First-principles data

| Formula | Theory | Mean atomic volume [Å³ per atom] |
|---|---|---|
| michenerite (PdBiTe) | r²SCAN+rVV10 | 25 |